[rev-vdW-DF2] α-cristobalite SiO2(101) slab bearing 4.9 single silanols (≡Si-OH) per square nanometer of surface, band of the B-O stretch of O bonded to B and Si (mixed with the symmetric B-O stretch of OH bonded to B; one mode per cell) at the reacting site before the step B-O-H* + Hf(NMe2)4 → B-O-Hf(NMe2)3* + HNMe2 (earlier: BCl3 binds at O-H and loses Cl as HCl, then H2O replaces the grafted group's Cl with OH, releasing HCl (twice)), supercell cross-section 1.6 nm² (remark: not checked against measurements): absolute IR intensity A per cell (E-field perpendicular to the surface) = 220 km/mol